Simulation summary

According to derived from r2SCAN and from the RPA on the volume (on r2SCAN's orbitals), MgHgTe2 (R3m) has a shrinkage by the RPA of 1.8 %.